Crystal; Case; Functional; Remark; Fermi contact hyperfine parameter a of ⁷⁷Se [MHz]; ⁷⁷Se dipolar hyperfine constant T (A∥ = A_iso + 2T) [MHz]
Si; nearest-neighbor Se_Si–V_Si pair, charge 0, spin 1, about C3v symmetry, nucleus: Se with 3 Si at 2.43 Å, part of the defect, 3.71 Å from the atom with the most spin; HSE; "the ground state is unsure; the isotropic part lacks core polarization; in a test radical the isotropic part was over 25% off the all-electron value"; -29.0; 0.54